Calculated properties

## Si(100)-(2×1), with one F on each dimer atom, etch step (*Si)2SiF2 + F(g) → (*Si)SiF3 + *Si• (F• breaking the Si-Si back bond; once the site has reacted with 1 F2), 1.18 nm² cell
r2SCAN+rVV10 results
remark: this method missed its lab check on barriers; no saddle was found; semilocal DFT tends to lower or remove radicals' barriers
barrier height measured from the initial state of the reaction path: 0.00 eV

## amorphous SiO2 (4.1 OH/nm²), etch step (*O)3Si(OH) + HF(g) → (*O)3SiF + H2O(g) (HF replacing OH), at a site where one Si atom starts bonded to O at 1.59, O at 1.61, O at 1.64, O at 1.65 Å, 1.45 nm² cell
HSE06-D3(BJ)//r2SCAN+rVV10 results
remark: r2SCAN+rVV10 missed its lab check on barriers; a lower path may exist; one patch of a glass that a learned potential made; one site of one small amorphous model; the surface is metastable, as it has a lower form
reaction barrier with respect to the adsorbed reactant: 1.55 eV
E_TS − E_separated reactants: 0.86 eV
reverse activation energy from the adsorbed products: 1.58 eV

## β-Si3N4(0001) with 6.0 NH2 and 6.0 NH per nm², reaction N-H* + InMe3 → N-InMe2* + CH4 (first ligand exchange), 1.50 nm² cell
HSE06-D3(BJ)//r2SCAN+rVV10 results
remark: r2SCAN+rVV10 missed its lab check on barriers
activation energy with respect to the adsorbed reactant: 1.39 eV
E_TS − E(separated reactants): 0.24 eV
reverse activation energy from the adsorbed products: 1.32 eV